With r²SCAN, we obtain for monoclinic CuAl₅Se₈ (No. 5) a largest longitudinal e of 0.09 C/m², a largest longitudinal d of 1.2 pC/N, a largest shear d of 2.2 pC/N, a size of hydrostatic d of 0.2 pC/N, a largest longitudinal g of 15.6 mV m/N and a largest thickness coupling k2 of 0.1 %.

With r²SCAN, we obtain for Tb3WO6(BO3) (P63) a largest longitudinal e of 0.71 C/m², a largest longitudinal d of 4.5 pC/N, a largest shear d of 10.3 pC/N, a size of hydrostatic d of 2.5 pC/N, a largest longitudinal g of 32.8 mV m/N and a largest thickness coupling k2 of 1.7 %.

With r²SCAN, we obtain for hexagonal BaZrSi₃O₉ (No. 188) a largest longitudinal e of 0.17 C/m², a largest longitudinal d of 1.6 pC/N, a largest shear d of 3.3 pC/N, a size of hydrostatic d of 0.0 pC/N, a largest longitudinal g of 20.9 mV m/N and a largest thickness coupling k2 of 0.2 %.

Calculations on ullmannite-type BiIrSe with r²SCAN yield a largest longitudinal e of 0.11 C/m², a largest longitudinal d of 0.8 pC/N, a largest shear d of 1.4 pC/N, a size of hydrostatic d of 0.0 pC/N, a largest longitudinal g of 3.4 mV m/N and a largest thickness coupling k2 of 0.0 %.

Calculations on orthorhombic Na₂PtS₂ (No. 36) with r²SCAN yield a largest longitudinal e of 0.07 C/m², a largest longitudinal d of 2.3 pC/N, a largest shear d of 6.3 pC/N, a size of hydrostatic d of 1.5 pC/N, a largest longitudinal g of 20.2 mV m/N and a largest thickness coupling k2 of 0.1 %.

With r2SCAN and HSE06, we obtain for orthorhombic Gd₃AlO₆ (No. 36) a largest longitudinal e of 0.22 C/m², a largest longitudinal d of 2.3 pC/N, a largest shear d of 5.6 pC/N, a size of hydrostatic d of 1.1 pC/N, a largest longitudinal g of 18.0 mV m/N and a largest thickness coupling k2 of 0.2 %.

With r2SCAN+rVV10 and r2SCAN, we obtain for monoclinic BaAgAuSnSe₄ (No. 5) a largest longitudinal e of 0.25 C/m², a largest longitudinal d of 14.2 pC/N, a largest shear d of 31.8 pC/N, a size of hydrostatic d of 1.2 pC/N, a largest longitudinal g of 120 mV m/N and a largest thickness coupling k2 of 1.3 %.

Calculations on AlAs with r²SCAN yield a largest longitudinal e of 0.08 C/m², a largest longitudinal d of 0.7 pC/N, a largest shear d of 1.2 pC/N, a size of hydrostatic d of 0.0 pC/N, a largest longitudinal g of 7.7 mV m/N and a largest thickness coupling k2 of 0.0 %.

With r2SCAN+rVV10 and r2SCAN, we obtain for orthorhombic Ag₂SnSe₂S (No. 36) a largest longitudinal e of 0.20 C/m², a largest longitudinal d of 7.5 pC/N, a largest shear d of 15.9 pC/N, a size of hydrostatic d of 3.6 pC/N, a largest longitudinal g of 70.4 mV m/N and a largest thickness coupling k2 of 0.7 %.

With r2SCAN+rVV10 and r2SCAN, we obtain for orthorhombic Ga₂Se₃ (No. 44) a largest longitudinal e of 0.22 C/m², a largest longitudinal d of 3.3 pC/N, a largest shear d of 7.4 pC/N, a size of hydrostatic d of 2.0 pC/N, a largest longitudinal g of 38.9 mV m/N and a largest thickness coupling k2 of 0.7 %.

With r²SCAN, we obtain for hexagonal SrSnSi₃O₉ (No. 188) a largest longitudinal e of 0.11 C/m², a largest longitudinal d of 1.0 pC/N, a largest shear d of 2.0 pC/N, a size of hydrostatic d of 0.0 pC/N, a largest longitudinal g of 15.5 mV m/N and a largest thickness coupling k2 of 0.1 %.

With r²SCAN, we obtain for monoclinic Cu₂CdGeSeS₃ (No. 8) a largest longitudinal e of 0.27 C/m², a largest longitudinal d of 3.4 pC/N, a largest shear d of 6.6 pC/N, a size of hydrostatic d of 0.6 pC/N, a largest longitudinal g of 32.5 mV m/N and a largest thickness coupling k2 of 0.6 %.